Simulation summary

[r2SCAN] HCl-modified H-Si(111) (originally one H on each top Si, 5.2 HCl/nm² added), recoil ejection of SiCl3 from the surface, outward momentum normal to the surface imparted to the entire SiCl3 moiety, attached via 1 Si–Si bond with its Si lying 1.72 Å beneath the topmost atom, 1.15 nm² simulation cell, 0 K: length of its Si-Si bond to the surface (before the kick) = 2.33 Å, mean Si-Cl bond length within the group (before the kick) = 2.04 Å, total Bader charge of the group (before the kick) = -0.38 e